Computed values

Formula	Symmetry	System	Method	Remark	Result
Si2CN4	Aea2	-2.4% uniaxial strain along [100]	r2SCAN+rVV10	-	ΔE vs. the undeformed cell 3.279 meV per atom; uniaxial stress (tension positive) -3.337 GPa
GeSi2	P3m1	-1.2% uniaxial strain parallel to [0001]	MS1	-	ΔE vs. the undeformed cell 2.044 meV per atom; uniaxial stress (tension positive) -2.546 GPa
cubic HgTe	F-43m	+3% uniaxial deformation along [111], cell otherwise fixed	optPBE-vdW	-	ΔE vs. the undeformed cell 5.524 meV per atom; uniaxial stress (tension positive) 1.569 GPa
LiLa2AuO2Se2	P-4m2	+1.6% biaxial strain in the (001) plane	vdW-DF-C09	-	ΔE vs. the undeformed cell 4.013 meV per atom; average in-plane normal stress (+ tensile, − compressive) 2.027 GPa
MgGeP2	P-4m2	-1.5% uniaxial deformation along [100], cell otherwise fixed	DFT (r2SCAN)	-	ΔE vs. the undeformed cell 2.284 meV per atom; uniaxial stress (tension positive) -2.149 GPa
GaAlS2Se	Cm	-2.4% uniaxial strain parallel to [010]	PET-OMAD-S (machine-learned potential)	-	ΔE vs. the undeformed cell 3.604 meV per atom; uniaxial stress (tension positive) -2.227 GPa
MgSeO4	I-4	+1.5% (001) biaxial strain, out-of-plane dimension fixed	DFT (r2SCAN)	-	ΔE vs. the undeformed cell 0.697 meV per atom; average in-plane normal stress (+ tensile, − compressive) 0.396 GPa
2H-SiC	P6_3mc	+2.4% (11-20) biaxial strain, out-of-plane dimension fixed	DFT (PBEsol)	-	ΔE vs. the undeformed cell 20.65 meV per atom; average in-plane normal stress (+ tensile, − compressive) 12.72 GPa
ilmenite-type ZnSiO3	-	-0.75% uniaxial strain parallel to [1-100]	DFT (PBEsol)	-	ΔE vs. the undeformed cell 0.527 meV per atom; uniaxial stress (tension positive) -2.472 GPa
Ba4Y3LuO10	Cm	biaxial ε_∥ = -2%, (010) plane	PET-OMat-S (machine-learned potential)	-	ΔE vs. the undeformed cell 6.630 meV per atom; average in-plane normal stress (+ tensile, − compressive) -2.925 GPa
Mn2CoAl	F-43m	biaxial ε_∥ = -3%, (110) plane	hybrid DFT (HSE06)	-	ΔE vs. the undeformed cell 23.61 meV per atom; average in-plane normal stress (+ tensile, − compressive) -9.874 GPa
ZnInAlS4	I-4	+3% (100) biaxial strain, out-of-plane dimension fixed	DFT (r2SCAN)	-	ΔE vs. the undeformed cell 12.28 meV per atom; average in-plane normal stress (+ tensile, − compressive) 2.730 GPa
CaIrO3-type MgGeO3	-	biaxial ε_∥ = -1%, (100) plane	rigid-ion Morse (force field)	-	ΔE vs. the undeformed cell 2.516 meV per atom; average in-plane normal stress (+ tensile, − compressive) -4.367 GPa
4H-Ag	-	biaxial ε_∥ = -1%, (0001) plane	hybrid DFT (HSE06)	doubtful	ΔE vs. the undeformed cell 1.794 meV per atom
InGaAl2N4	I-4	+1.5% biaxial strain in the (001) plane	CHGNet 0.3.0 (machine-learned potential)	-	ΔE vs. the undeformed cell 2.545 meV per atom; average in-plane normal stress (+ tensile, − compressive) 2.101 GPa
w-BAs	-	-3% uniaxial strain parallel to [0001]	DFT (PBEsol)	-	ΔE vs. the undeformed cell 15.22 meV per atom; uniaxial stress (tension positive) -12.11 GPa